Cu [Fm-3m], (301) surface, unreconstructed, vicinal to (100) by r2SCAN+rVV10 on rescaled PBEsol geometries (remark: not checked against measurements) => work function 4.46 eV; vs experimental value: Cu (Fm-3m): work function = 4.48 eV (clean surface)